When C6H5N3OS (P21) is calculated with rVV10, the lowest ω_opt(Γ) (< 0 if imaginary) is 46.88 cm^-1.
When Cr2 Se2 Te2 Ti1 (Cm) is calculated with r2SCAN, the electronic density of states near the Fermi level (within about 0.2 eV) is 0.295 states/eV per atom, the near-EF spin polarization is 50.51 % and the largest atomic spin magnetic moment is 3.219 Bohr magnetons.
We ran HSE06 on Hg6 Mg2 Sr1 (Immm) (ε_biax = +3.6% in the (001) plane) (remark: doubtful) and found that its energy relative to the unstrained structure is 10.80 meV/atom.
We ran HSE12 on P1 S1 Sb1 (P4/nmm) and found that its electronic density of states near the Fermi level (within about 0.2 eV) is 0.185 states/eV per atom.
We ran r2SCAN+D3(BJ) on bismuthinite (bismuth(III) sulfide) (Pnma) (ε_biax = +1.5% in the (100) plane) and found that its directionally averaged hole effective mass (harmonic mean) is 1.609 mₑ, its energy relative to the unstrained structure is 2.946 meV/atom and its direction-averaged in-plane stress σip (positive for tension) is 1.268 GPa.
When C2H4N2S2 (P21/c) (at 4 GPa) is calculated with vdW-DF2 (remark: doubtful), the directionally averaged hole effective mass (harmonic mean) is 2.231 mₑ.
We ran TASK on As5 B6 N1 (Pmm2) and found that its me* is 0.35 mₑ.
When Fe1 Ir1 Zn6 (Pmm2) is calculated with r2SCAN (remark: not the ground state), the magnetization M is 0.30 μ_B/atom.